First-principles data

formula & symmetry & theory & n(Fe 3d) per atom summed over filled states & iron 3d band centre (filled states only, Fermi level at zero) [eV] & n(Ge 4s) per atom summed over filled states & germanium 4s band centre (filled states only, Fermi level at zero) [eV] & n(Ge 4p) per atom summed over filled states & germanium 4p band centre (filled states only, Fermi level at zero) [eV] \\
\hline
FeGeO & Amm2 & r²SCAN & 6.3 & -4.16 & 1.6 & -8.12 & 2.4 & -4.15 \\